Crystal, Functional, Rh Hirshfeld charge (product) [e]
oxidative addition RhCl(CO)(g) + SiHCl3(g) → RhH(SiCl3)Cl(CO)(g), ωB97X-D3(BJ), 0.28